| formula | space group | functional | remark | electron effective mass [electron masses] |
|---|---|---|---|---|
| NaLuTe2 (sodium lutetium telluride) | R-3m | r2SCAN | - | 0.44 |
| NaSrAs | F-43m | optB88-vdW | - | 0.18 |
| Ca2PbCl6 (calcium lead chloride) | C2/m | r2SCAN+rVV10 | - | 0.86 |
| Sn3NO4F3 | R3 | vdW-DF2 | doubtful | 2.60 |
| K5AgO2Po | P4/mmm | PBEsol | - | 0.44 |
| lanthanum orthoantimonate (LaSbO4) | I4_1/a | PBEsol | - | 0.45 |
| LaMoN3 (lanthanum molybdenum nitride) | Pmc2_1 | r2SCAN | - | 0.60 |
| K3H2F | P-3m1 | PBEsol | - | 0.55 |